According to PBEsol (partly with r2SCAN force constants) + T-matrix and Boltzmann transport, carbon incorporated on the aluminum sublattice in sapphire (aluminium oxide) (neutral, 1 unpaired electron, C relaxed off the site, 1e20 defects/cm³, averaged over directions) (remark: the same calculation in r2SCAN missed its lab check; leaves out scattering by the defect's spin or reorientation) has a LTC at room temperature with the defect modelled solely by its mass difference ΔM of 35.7 W/m-K and a phonon thermal conductivity at room temperature with defect-induced force-constant changes but no mass difference of 30.4 W/m-K.
According to PBEsol (partly with r2SCAN force constants) + T-matrix and Boltzmann transport, selenium incorporated on the carbon sublattice in 4H-silicon carbide (space group P63mc) (4H polytype, hexagonal (h) C site, neutral, 1e20 defects/cm³, averaged over directions) (remark: the same calculation in r2SCAN missed its lab check; from a small supercell, whose images affect the defect strongly) has a LTC at room temperature with the defect modelled solely by its mass difference ΔM of 183 W/m-K and a phonon thermal conductivity at room temperature with defect-induced force-constant changes but no mass difference of 236 W/m-K.
At the r2SCAN + T-matrix and Boltzmann transport level, interstitial Fe in C (space group Fd-3m) (charge -2, no free-carrier scattering, 1e20 defects/cm³) (remark: this method missed its lab check on dopants that give free carriers) shows a lattice thermal conductivity at room temperature with defect scattering from force-constant changes only (defect mass neglected) of 591 W/m-K.
According to r2SCAN + T-matrix and Boltzmann transport, silicon incorporated on the aluminum sublattice in zinc-blende aluminum arsenide (space group F-43m) (charge +1, no free-carrier scattering, 1e20 defects/cm³) (remark: this method missed its lab check on dopants that give free carriers) has a LTC at room temperature with the defect modelled solely by its mass difference ΔM of 100 W/m-K.
At the HSE06 (partly with r2SCAN force constants) + T-matrix and Boltzmann transport level, fluorine in an interstitial position in indium gallium zinc oxide (ZnInGaO4) (space group R3m) (ordered model, charge -1, no free-carrier scattering, averaged over directions) (remark: the same calculation in r2SCAN missed its lab check on dopants that give free carriers; the defect's scattering is probably a little low; the real, disordered material conducts heat much less well) shows a lattice thermal conductivity at room temperature for a defect concentration of 1 × 10¹⁷ cm⁻³ of 25.4 W/m-K, a lattice thermal conductivity κL (300 K, 1e18 defects/cm³) of 25.3 W/m-K, a κ_lat(300 K) at a defect concentration of 1×10¹⁹ cm⁻³ of 24.8 W/m-K, a lattice thermal conductivity at room temperature for a defect concentration of 1 × 10²⁰ cm⁻³ of 21.2 W/m-K and a κph (T = 300 K, n_def = 1 × 10²¹ cm⁻³) of 12.9 W/m-K.
At the PBEsol (partly with r2SCAN force constants) + T-matrix and Boltzmann transport level, boron incorporated on the silicon sublattice in zinc-blende GeSi (space group F-43m) (ordered model, charge -1, no free-carrier scattering, 1e20 defects/cm³) (remark: the same calculation in r2SCAN missed its lab check on dopants that give free carriers; the real, disordered material conducts heat much less well) shows a LTC at room temperature with the defect modelled solely by its mass difference ΔM of 103 W/m-K and a phonon thermal conductivity at room temperature with defect-induced force-constant changes but no mass difference of 89.6 W/m-K.
At the PBEsol (partly with r2SCAN force constants) + T-matrix and Boltzmann transport level, interstitial B in diamond cubic Si (space group Fd-3m) (charge +1, no free-carrier scattering) (remark: the same calculation in r2SCAN missed its lab check on dopants that give free carriers; from a small supercell, whose images affect the defect strongly) shows a lattice thermal conductivity at room temperature for a defect concentration of 1 × 10¹⁷ cm⁻³ of 131 W/m-K, a lattice thermal conductivity κL (300 K, 1e18 defects/cm³) of 130 W/m-K, a κ_lat(300 K) at a defect concentration of 1×10¹⁹ cm⁻³ of 124 W/m-K, a lattice thermal conductivity at room temperature for a defect concentration of 1 × 10²⁰ cm⁻³ of 94.8 W/m-K and a κph (T = 300 K, n_def = 1 × 10²¹ cm⁻³) of 54.5 W/m-K.
At the HSE06 (partly with r2SCAN force constants) + T-matrix and Boltzmann transport level, tantalum incorporated on the aluminum sublattice in wurtzite aluminum nitride (space group P63mc) (charge +2, no free-carrier scattering, 1e20 defects/cm³) (remark: the same calculation in r2SCAN missed its lab check on dopants that give free carriers; the defect's scattering is probably a little low) shows an in-plane (⊥ c) lattice thermal conductivity at room temperature of 101 W/m-K and a lattice contribution to the thermal conductivity in the c direction at room temperature of 105 W/m-K.